Computed values

PBEsol predicts that Be and Si co-doped wurtzite GaN (4.17% and 4.17% of cation sites, respectively) (stress-free, one quasi-random Ga44Be2Si2N48 cell) (remark: not checked against measurements) has a kt2 (electromechanical coupling) of 1.3 %.
PBEsol gives wurtzite ZnS with Ca on 41.7% of the cation sites (stress-free, one quasi-random Zn28Ca20S48 cell) (remark: not checked against measurements) a kt2 (electromechanical coupling) of 17.8 %.
LDA gives wurtzite GaN with Sr on 25% of the cation sites and Si on 25% of the cation sites (stress-free, one quasi-random Ga24Sr12Si12N48 cell) (remark: not checked against measurements; functionals disagree widely) a kt2 (electromechanical coupling) of 1.2 %.
r2SCAN predicts that ZnO (wurtzite), Cd content 8.33% of cation sites ((0001) film at -2% biaxial strain, one quasi-random Zn44Cd4O48 cell) (remark: not checked against measurements) has a kt2 (electromechanical coupling) of 5.1 %.
PBEsol predicts that ZnO (wurtzite), Ca content 25% of cation sites ((0001) film at -2% biaxial strain, one quasi-random Zn36Ca12O48 cell) (remark: not checked against measurements) has a kt2 (electromechanical coupling) of 9.6 %.
LDA gives In-substituted wurtzite ZnO (cation-site fraction 8.33%) with compensating cation vacancies (cation-site fraction 4.17%) (stress-free, one quasi-random Zn42In4O48 cell) (remark: not checked against measurements) a kt2 (electromechanical coupling) of 19.1 %.